Task: estimate the GGA-PBEsol result for wurtzite cadmium(II) selenide ((10-10) in-plane biaxial strain of -2%).
Answer: softest optical mode frequency at q = 0 (negative if unstable) 29.80 cm⁻¹

Q: What does r²SCAN give for Y3GeTe2 (C2/m)?
A: The unit cell dimension a is 7.409 Å, the length of lattice vector b is 13.10 Å, the lattice constant c is 4.273 Å, the theoretical density is 5.827 g/cm³, the mean nearest-neighbour distance is 2.953 Å and the mean bond length at the Te site for 6-fold coordination is 3.119 Å.

Q: What does r²SCAN give for NaLi2BrI2 (I4/mmm) (pressure: 4 GPa)?
A: The volume is 23.6 Å^3/atom.

Task: estimate the HSE result for CaC2-type barium dioxide ([001], [110] shear strain component = +4.5%).
Answer: mean nearest-neighbour distance 1.878 Å, shortest bond length from Ba to its first coordination sphere 2.697 Å and distance from Ba to its farthest first-shell neighbor 2.795 Å

Q: What does r²SCAN give for Si2CGe (Fmm2)?
A: The unit cell dimension a is 3.495 Å, the length of lattice vector b is 8.843 Å, the lattice constant c is 8.465 Å, the theoretical density is 3.574 g/cm³ and the mean nearest-neighbour distance is 1.958 Å.

Task: estimate the GGA-PBEsol result for HfTiC (Pmn21).
Answer: E_f -0.65 eV per atom

Task: estimate the GGA-PBEsol result for Zr2PdAu (Fm-3m).
Answer: E_f -0.54 eV per atom

Q: What does SG4 give for GeSi10C (P3m1) ((11-20) in-plane biaxial strain of +1.5%)?
A: The calculated Eg is 0.00 eV.

Q: What does N12 give for PbCdSn2Se4 (Pmmm) ([100], [010] shear strain component = +3.38%) (remark: without LO-TO splitting)?
A: The highest phonon wavenumber at q = 0 (without LO–TO splitting) is 140 cm⁻¹.

Q: What does MS2 give for B1 gallium mononitride ((111) in-plane biaxial strain of -1%)?
A: The E_strained − E_unstrained is 4.065 meV per atom and the half-trace of the in-plane stress tensor (compression negative) is -6.393 GPa.

Task: estimate the GGA-PBEsol result for Rb2AlH5 (P4/mmm).
Answer: E_f -0.26 eV per atom

Q: What does PET-OMat-S (machine-learned potential) give for In2Ga2As3Sb (P3m1) ((0001) in-plane biaxial strain of -0.5%)?
A: The volume is 28.2 Å^3/atom.

Q: What does GGA-PBEsol give for LaTi2AlC (P4/mmm) (remark: doubtful: the cell and its end members may not have kept one structure)?
A: The mixing enthalpy with respect to Pm-3m Ti3AlC and Pm-3m La3AlC is 335.4 meV per atom.

Task: estimate the SCAN result for NiGeSb (R-3m) (fixed NiSnSb cell).
Answer: density of states N(E) averaged over approximately EF ± 0.2 eV 0.577 states/eV per atom

Task: estimate the CAM-B3LYP result for BaMg3Te4 (Pm-3m).
Answer: calculated Eg 2.82 eV

Q: What does r²SCAN give for SrSiP2 (I-42d)?
A: The E_f is -0.83 eV per atom.